compound & symmetry & system & method & remark & result & experimental value \\
\hline
Y2NiRh3Ge4 & P-4m2 & - & r2SCAN meta-GGA & - & atomic volume 17.1 Å^3/atom & - \\
arsenic trioxide (As$_2$O$_3$) & #150 & - & evGW0 & - & calculated band-gap energy 5.31 eV & As2O3 (monoclinic, P21/c): band gap 4.0 eV \\
ordered MnNiSb$_{0.5}$As$_{0.5}$ & #122 & - & r2SCAN meta-GGA & - & density 7.39 g/cm3; cohesion energy 3.91 eV atom⁻¹; density of states at the Fermi level 0.31 per eV per atom & - \\
Ag2MnSe3S & Pc & - & r2SCAN+rVV10 & - & atomic volume 22.3 Å^3/atom & - \\
Hf-Co-Rh-Sn compound HfCoRhSn & #216 & - & r2SCAN meta-GGA & - & ΔE$_f$ -0.62 eV atom⁻¹ & - \\
BaZrO2 & P42/mmc & - & r2SCAN meta-GGA & - & density 5.84 g/cm3; formation energy ΔE$_{cp}$ relative to the most competing phases 157 meV per atom; cohesion energy 6.19 eV atom⁻¹; density of states at the Fermi level 0.29 per eV per atom & - \\
H$_2$K$_2$OZn & #63 & - & r2SCAN meta-GGA & - & density 2.44 g/cm3; formation energy ΔE$_{cp}$ relative to the most competing phases 56 meV per atom; cohesion energy 2.56 eV atom⁻¹ & - \\
ZrSnGe2 & Imma & - & r2SCAN meta-GGA & - & density 7.05 g/cm3; formation energy ΔE$_{cp}$ relative to the most competing phases 71 meV per atom; cohesion energy 4.58 eV atom⁻¹; density of states at the Fermi level 0.33 per eV per atom & - \\
NaOH·H$_2$O & #12 & (021) surface & r2SCAN+rVV10 & - & E$_{vac}$ − E$_{VBM}$ 5.90 eV & - \\
hcp iron & #194 & (11$\bar{2}$0) surface & r2SCAN meta-GGA & perhaps lowered by a distortion & specific surface energy 1.61 J m-2 & Fe (bcc, Im-3m): mean surface energy 2.1 J/m² \\
barium magnesium oxide Ba$_3$MgO$_4$ & #63 & - & r2SCAN meta-GGA & - & atomic volume 18.5 Å^3/atom & - \\
magnesium manganese scandium oxide MgMnScO$_4$ & #160 & - & r2SCAN+U & - & calculated band-gap energy 1.30 eV & - \\